Calculated properties

formula & space group & method & density of states at the Fermi energy [per eV per atom] \\
\hline
Mg5TiIn2 & Amm2 & r2SCAN & 0.36 \\
Nb8PdGe2Sb4 & I-42m & r2SCAN & 0.52 \\
Zr3Ti2Pt3 & P63/mcm & r2SCAN & 0.70 \\
MgAg4Au4 & I4/mmm & r2SCAN & 0.28 \\
MnTa6C3S6 & C2/m & r2SCAN & 0.24 \\
ScRu3C & Pm-3m & r2SCAN & 0.46 \\
CaMnNiAs2 & I-4m2 & r2SCAN & 0.53 \\
LaTeS & P4/nmm & r2SCAN+rVV10 & 0.22 \\